Zr4BN2 (space group Cmmm) | r²SCAN | net magnetization: 0.00 μB/atom
Nb₄TiS₈ (space group P6₃/mmc) | r²SCAN | net magnetization: 0.01 μB/atom
W₃TaB₄ (space group Pmm2) | PBEsol | net magnetization: 0.00 μB/atom
Hf4CO (space group P21/c) | PBEsol | net magnetization: 0.00 μB/atom
Zr₃Y₂Ge₄ (space group P2₁/c) | r2SCAN+rVV10 | net magnetization: 0.00 μB/atom
Co₂Fe₂SmB (space group Cmm2) | r²SCAN (remark: 4f moments left out) | net magnetization: 0.00 μB/atom [experiment: Co2Fe2SmB (P6/mmm): saturation moment per atom 1 μB]
Sn₄TcLi (space group I4/mcm) | r2SCAN+rVV10 | net magnetization: 0.00 μB/atom
Bi₂FeTb₆ (space group P-62m) | r2SCAN+rVV10 (remark: 4f moments left out; the magnetic order is undecided) | net magnetization: 0.00 μB/atom
Rh₄₈CrW₁₅ (space group Fmm2) | r²SCAN | net magnetization: 0.00 μB/atom
La4Ni3Zn (space group Pmm2) | r²SCAN | net magnetization: 0.00 μB/atom
AlNb₂TiB₈ (space group P6/mmm) | r²SCAN | net magnetization: 0.00 μB/atom
OsGa₁₆La₇O₃₆ (space group Cm) | r²SCAN (remark: the magnetic order is undecided) | net magnetization: 0.02 μB/atom
FeB-type TiSi (space group Pnma) | LDA | net magnetization: 0.00 μB/atom
Ba2Pd17 (space group R-3m) | r²SCAN | net magnetization: 0.00 μB/atom
BeZn₄S₅ (space group I-4m2) | r²SCAN | net magnetization: 0.00 μB/atom
PdLa₈Ba₃F₃₂ (space group P1) | PBE0 | net magnetization: 0.00 μB/atom